Computed values

compound & symmetry & system & functional & result & expt. \\
\hline
NiCu$_{3}$ & No. 12 & - & EAM (force field) & volume per atom 11.7 Å^3/atom & - \\
orthorhombic zinc silicon nitride(100) surface & No. 33 & film 7.9 angstroms in thickness & PBE+D3(BJ) & EA 3.28 eV & - \\
rutile vanadium(IV) oxide(100) surface & - & film 4.6 angstroms in thickness & DFT (PBE) & work function Φ 5.48 eV & VO2 (P21/c): work function = 4.81 eV \\
tetragonal caesium bifluoride(100) surface & - & film 6.1 angstroms in thickness & DFT (LDA) & EA 0.93 eV & - \\
Li2CrO4 & Cmcm & V substituting for Cr, 12.5% V & PBEsol+U & net spin magnetization integrated over the cell 1 μB; largest local magnetic moment (spin contribution) 0.254 μB & - \\
ordered Mg$_{0.5}$Zn$_{0.5}$O(101) surface & No. 141 & film 7.7 angstroms in thickness & DFT (PBE) & ionization potential (IP) 5.45 eV & - \\
FeCoNi & I4mm & - & DFT (PBE) & DOS within ~0.4 eV of E$_{F}$ 1.073 states/eV per atom; spin polarization ratio near the Fermi energy -62.36 %; largest local magnetic moment (spin contribution) 2.629 μB & - \\
MgSn$_{5}$O$_{6}$ & No. 6 & freestanding sheet, 2-layer & revTPSS & directional harmonic mean hole mass ⟨1/m$_{h}$*⟩⁻¹ 1.581 m₀ & - \\